tetragonal La$_2$Ni$_2$AlSi (space group P4mm, no. 99) was studied in DFT-HSE06, where its energy of formation equals -0.63 eV/atom. tetragonal CaAuAgGe$_2$ (space group I-4m2, no. 119) was studied in PET-OMat-S (machine-learned potential), where its energy of formation equals -0.39 eV/atom.